Computed values

wurtzite Al0.67Sc0.33N with La on 2.08% of the cation sites, stress-free, one quasi-random Al31Sc16LaN48 cell; r2SCAN+rVV10 (remark: this method missed its lab check); kt2 (electromechanical coupling): 20.3 %
wurtzite GaN doped with 33.3% Sc on the cation sites, with the dopants aligned in continuous columns along the c axis, unstrained Ga$_{32}$Sc$_{16}$N$_{48}$ supercell; LDA (remark: not checked against measurements); kt2 (electromechanical coupling): 8.6 %